Calculations on the neutral H interstitial in In2 N1 P1 (space group R3m) (28-atom cell) with LAK yield a mean density of states in a window of roughly ±0.4 eV centred on EF of 0.071 states/eV per atom.

Calculations on Zn substituting for Ga (next to 2 Ga and 10 Pt) in Pt5Ga3 (space group Cmmm) (1 in 12) with DFT-r2SCAN yield an energy of substitution of -0.2 eV.